wurtzite aluminum nitride, pair made of aluminum-site yttrium and interstitial hydrogen, charge 0, spin 1/2, about Cs symmetry, nucleus: Al with 4 N at 1.88 to 1.89 Å, 3.9 Å from the atom with the most spin, mean of 2 alike | r2SCAN on HSE06 geometries (remark: this charge is never the stable one) | ²⁷Al CQ 1.60 MHz | integrated spin magnetization in the atom's Voronoi volume 0.015 electrons
sapphire (alumina), pair made of aluminum-site calcium and aluminum-site zirconium, charge +1, spin 1/2, about C1 symmetry, nucleus: Al with 6 O at 1.85 to 1.98 Å, 1.87 Å from the atom with the most spin | DD-PBE0 on HSE06 geometries (remark: the sign means little, as η is near 1) | ²⁷Al CQ 1.22 MHz